Simulation summary

Calculations on bismuth dioxide [I4/m, no. 87] with r2SCAN yield a zz component of the Bi electric-field-gradient tensor in its principal axis system of 16.8 ×10²¹ V/m², a (V_xx − V_yy)/V_zz at the Bi site of 0.08, an absolute value of the nuclear quadrupole coupling constant of bismuth of 172 MHz and a frequency of the uppermost Bi NQR line of 28.6 MHz.
Calculations on K2Co3O6 [C2, no. 5] with r2SCAN+U yield a Curie–Weiss temperature of -38 K.